* ZrSn3S6Se2 (C2/m, monoclinic): HSE06 calculated band gap Eg 1.1 eV
* Ti2WMoS2Se6 (Pmm2), -1% biaxial strain in the (010) plane: rVV10 calculated band gap Eg 0.0 eV
* Al3NPAs (Imm2, orthorhombic): r²SCAN0 calculated band gap Eg 2.1 eV
* Ba2Br5 (Ibam, orthorhombic): rev-vdW-DF2 calculated band gap Eg 0.0 eV
* FeSeS (Pmn21, orthorhombic), strained +1.5% in shear between [010] and [001]: revTPSS calculated band gap Eg 0.7 eV
* Sr2ZnO3 (Pnma, orthorhombic): evGW0@r²SCAN calculated band gap Eg 4.7 eV
* Cd2Al2SiGeN6 (P1): HSE06 calculated band gap Eg 3.1 eV
* ordered ZrTa0.5Nb2.5S6 (P1, triclinic): vdW-DF-C09 calculated band gap Eg 0.4 eV
* VNb2 (Cmmm, orthorhombic): PBEsol calculated band gap Eg 0.0 eV
* Zr2TiSe4S2 (C2/m): HSE06+D3(BJ) calculated band gap Eg 0.8 eV
* P2Sb2S3 (R-3m, rhombohedral): HSE06+D3(BJ) calculated band gap Eg 0.0 eV
* TlCdAsCl6 (P312, trigonal): HSE06 calculated band gap Eg 3.8 eV